Q: What does r²SCAN give for Mo-site Cr (CrMo) in molybdenum dinitride [No. 187] (1 out of 12)?
A: The lattice parameter a is 2.892 angstrom, the c is 3.861 angstrom, the average distance from the dopant site to its 6 nearest neighbors is 2.025 angstrom and the relative change in volume per atom is -1.331 %.

Q: What does DD-r²SCANH give for HgAl2S4 [No. 82]?
A: The theoretical widest band gap in the vicinity of the Fermi level is 3.686 eV and the theoretical energy separation between the highest filled and lowest empty states is 3.686 eV.

Task: estimate the WC result for the (11-20) surface of Co4PdNi [P-6m2] (6.3 Å film).
Answer: N(E) within ~0.2 eV of EF 1.127 states/eV per atom, spin polarization around the Fermi energy -73.35 % and maximum atom-resolved spin moment 1.961 μ_B

Task: estimate the WC result for the (010) surface plane of La2AgF8 [No. 12] (5.6 Å thick film) (remark: doubtful: it includes the strain energy of another functional's geometry).
Answer: specific surface energy 0.50 J m-2

Task: estimate the r²SCAN+SOC result for Y3GeC [Cmcm].
Answer: average volume per atom 22.3 Å³/atom

Q: What does PBEsol give for the (110) surface plane of Ti3Ir [No. 225] (11.0 Å thick film)?
A: The N(E) within ~0.2 eV of EF is 1.571 states/eV per atom.

Task: estimate the HSE06 result for the (010) surface of Pb4AsI5 [C2/m] (8.9 Å film).
Answer: electron affinity (EA) 3.63 eV

Task: estimate the r²SCAN+rVV10 result for W4Te5S3 [No. 8].
Answer: average volume per atom 23.0 Å³/atom

Task: estimate the HISS result for Ta-site Ge (GeTa) (site 2 of 2) in Bi4Ta2O11 [No. 2] (1 out of 4).
Answer: theoretical widest band gap in the vicinity of the Fermi level 2.789 eV, theoretical energy separation between the highest filled and lowest empty states 1.272 eV, net magnetic moment of the simulation cell (spin only) 1 μ_B and maximum atom-resolved spin moment 0.233 μ_B

Q: What does r²SCAN+rVV10 give for a neutral In antisite on the As site (InAs) (next to 4 In) in In4AlAs4Sb [No. 119] (30-atom simulation cell, with respect to the elemental phases)?
A: The defect formation enthalpy ΔHf is 2.39 eV.

Task: estimate the HISS result for the (010) surface plane of AgTl2CrCl6 [No. 12] (13.8 Å thick film).
Answer: net magnetic moment μ 0.30 μ_B/atom

Q: What does v2-sregTM give for the (010) surface plane of Ti2AgAl3 [No. 65] (12.4 Å thick film)?
A: The N(E) within ~0.2 eV of EF is 0.716 states/eV per atom.

Task: estimate the PBEsol result for a (100) slab of Ba2Au5Ga (~10 Å thick, indexed on the ordered crystal's axes, outermost Au replaced by Ag).
Answer: workfunction 3.60 eV

Task: estimate the r²SCAN result for a neutral Y vacancy in YZn6Ga2 [P4/mmm] (36-atom cell) (remark: doubtful).
Answer: N(E) within ~0.4 eV of EF 0.245 states/eV per atom

Q: What does r²SCAN give for a neutral vacancy on the Ta sublattice (VTa) in HfTaPd6 [No. 194] (supercell size: 48 atoms)?
A: The N(E) within ~0.4 eV of EF is 0.235 states/eV per atom.

Task: estimate the PET-OMat-S (machine-learned potential) result for a neutral Zr vacancy (13-fold site) in Zr3Co2Au [P4/mmm] (24-atom cell, from the pure elements).
Answer: defect formation enthalpy ΔHf 1.88 eV